otherwise H-terminated diamond (111) surface, reaction C2H2(g) → C2H2* (addition to dangling bonds; one C atom bonds to the bare site) at a bare C atom, adjacent C-H group, surface supercell of 0.88 nm² by r²SCAN+rVV10 (remark: this method missed its lab check on barriers) => ΔE‡ (from the adsorbed state) 0.27 eV, ΔE<sub>TS</sub> with reactants at infinite separation as reference 0.05 eV, reverse barrier height E<sub>b</sub>,rev 1.08 eV, overall activation energy, largest rise from any state to a later one 0.27 eV
TMGa on the bare RuAl(110) surface, coverage 1.00 per nm², reacted: split into GaCH3 (on Ru), CH3 (on Ru) and CH3 (on Al and Ru), 2 Ga-C bonds opened by r²SCAN+rVV10 (remark: this method missed its lab check; other products may be lower) => reactive chemisorption energy, gas-phase reference (negative = exothermic) -3.15 eV
the gas-phase dissociative ionization e⁻ + AlMe(OH2) → AlMe⁺ + H2O + 2 e⁻ by PBE0-D3(BJ)//ωB97X-D3(BJ) (remark: not checked against measurements) => thermodynamic threshold energy at 0 K 7.95 eV
reaction HI* + O* → OH* + I* on Al-terminated Al<sub>3</sub>Ti(110) by optB88-vdW//rev-vdW-DF2 (remark: not checked against measurements) => ΔE of reaction with adsorbates at infinite separation -0.64 eV
amorphous Ga2O3, O atom (bonded to 3 Ga; to 4 Ga without the defect; 3.31 Å from the defect) at interstitial H (charge +1; as a hydroxyl; nearest metals Ga at 2.4 Å, Ga at 2.5 Å, Ga at 2.6 Å, Ga at 2.7 Å and Ga at 3.2 Å) by HSE06 on r²SCAN geometries (remark: such values missed their lab check; a learned potential made the glass) => ¹⁷O NMR quadrupolar coupling parameter C_Q 3.95 MHz
V- and N-doped o-HfO<sub>2</sub> (Pca2₁), V on 6.25% of cation sites and N on 3.12% of anion sites, fully relaxed, one Hf<sub>30</sub>V<sub>2</sub>O<sub>62</sub>N<sub>2</sub> SQS, lowest unconstrained polarization switching pathway found for 32 f.u. by r²SCAN+rVV10 (remark: not checked against measurements; the saddle is unconfirmed) => ferroelectric switching barrier 60.8 meV per formula unit
a free-standing (111) film of 5 cation layers cut from polar orthorhombic (Pca21) Hf0.5Zr0.5O2, polar axis c, Hf and Zr in alternate planes, with 4 H2O taken up on each face per 45 Å² cell by r²SCAN+rVV10 (remark: not checked against measurements) => d<sub>avg</sub>(OH–cation) for 2-fold coordination at the negative polar surface 2.14 Å, mean Bader charge on OH bonded to 2 cations at the negative polar face -0.69 e, mean Bader charge of H2O bound to no cations (at the polarization's negative face) 0.00 e, mean bond length ⟨d⟩ between H<sub>2</sub>O and its 1 cation neighbour on the face with negative bound charge 2.30 Å, average Bader charge of H<sub>2</sub>O coordinated to 1 cation on the negatively polarized surface 0.02 e
α-quartz SiO2 (space group P3221), interstitial Si, charge +1, spin 1/2, about C1 symmetry, nucleus: Si with 2 O at 1.61 to 1.85 Å and 1 Si at 2.30 Å, part of the defect and with the most spin by hybrid DFT (HSE06) (remark: the state is in doubt; the isotropic part lacks core polarization) => eigenvalue of A(²⁹Si) closest to zero -591 MHz, middle principal silicon-29 HFC value by magnitude -598 MHz, ²⁹Si HF tensor principal value A<sub>ii</sub> (largest in magnitude) -818 MHz